When LaPdPb (space group P$\bar{6}$2m) is calculated with PBEsol + spin-orbit coupling, the λ is 0.19, the proportion of the total e-ph coupling strength λ carried by the three lowest-lying branches is 19 %, the superconducting critical temperature T$_c$ is 0.00 K, the T$_c$^aniso is 0.00 K, the electronic heat capacity coefficient renormalised by electron-phonon coupling is 2.6 mJ/(K² mol of formula units) and the N(E$_F$) for both spins is 0.31 per eV per atom.